Na8Sb2Se (space group Immm) | r²SCAN+rVV10 | Na–Se nearest-neighbor distance: 2.87 Å | dNN(Na–Na): 3.05 Å | Na–Sb nearest-neighbor distance: 3.16 Å
IrHf3Sr4O12 (space group No. 2) | HSE06 | magnitude of the largest Ir magnetic moment within atomic spheres: 0.51 μ_B
Sr2PdSn2 (space group C2/m) | r²SCAN | E_f: -0.77 eV atom⁻¹
GaAgBa4 (space group No. 123) | r²SCAN+rVV10 | Fermi-level DOS projected onto Ba 5d orbitals (per eV per Ba atom): 0.68 | Fermi-level DOS projected onto Ag 4d orbitals (per eV per Ag atom): 0.029 | Fermi-level DOS projected onto Ga 4s orbitals (per eV per Ga atom): 0.051 | Fermi-level DOS projected onto Ga 4p orbitals (per eV per Ga atom): 0.72
AlCd2NaSe4 (space group No. 121) | r²SCAN+rVV10 | electron DOS effective mass: 0.17 m₀ | electron effective density of states (Nc) at 300 K: 1.8e+18 per cm³ | energy separation between the two lowest conduction bands: 1.64 eV | hole effective mass mp*: 0.86 m₀ | effective hole mass for density of states calculations: 1.7 m₀ | 300 K effective density of valence-band states NV: 5.5e+19 per cm³
ZnAu5Mg6 (space group No. 71) | r²SCAN | Fermi-level DOS projected onto Au 5d orbitals (per eV per Au atom): 0.043 | Fermi-level DOS projected onto Zn 3d orbitals (per eV per Zn atom): 0.004
HgPb4F10 (space group No. 166) | r²SCAN | hole effective mass in the ab plane: 4.8 m₀ | mh* along c: 37 m₀
CoTi2 (space group No. 63) | r²SCAN | net magnetic moment μ: 0.01 μ_B/atom
Ca2NF (space group No. 227) | HSE06 | calculated minimum direct band gap: 3.00 eV | calculated band gap in the presence of spin-orbit coupling: 3.00 eV
ordered Ba0.5Ca0.5Cu (space group No. 38) | r²SCAN | E_f: -0.02 eV atom⁻¹
RhScBa3O6 (space group No. 167) | r²SCAN | K0: 115 GPa
Y2La2Si2O (space group No. 139) | r²SCAN | mean La Bader volume: 26.9 Å³ | mean Y Bader volume: 15.2 Å³ | mean Si Bader volume: 36.4 Å³ | mean O Bader volume: 12.9 Å³
Ti3BiN (space group Cmcm) | r²SCAN | number of electrons in occupied 2p states per N atom: 4.1 | DOS-weighted average of E − EF over occupied N 2p states: -5.59 eV
C16H30CrO4P2 (space group P-1) | r²SCAN+rVV10 | E_hull: 162 meV/atom | cohesive energy (E_coh): 4.37 eV atom⁻¹ | density: 1.42 g/cm^3
Ti3SeBr7 (space group P3) | HSE06 | magnitude of the largest Ti magnetic moment within atomic spheres: 0.86 μ_B
ordered LaAg2In0.5Al1.5 (space group No. 115) | r²SCAN | bare plasma frequency ωpl: 4.79 eV | √⟨v_F²⟩: 5.66 ×10⁵ m/s | product of electrical resistivity ρ and carrier mean free path λ: 13.2 ×10⁻¹⁶ Ω m² | lowest plasma frequency ωp: 4.31 eV | maximum Drude plasma frequency: 5.01 eV | ρλ along the most favorable axis: 11.8 ×10⁻¹⁶ Ω m²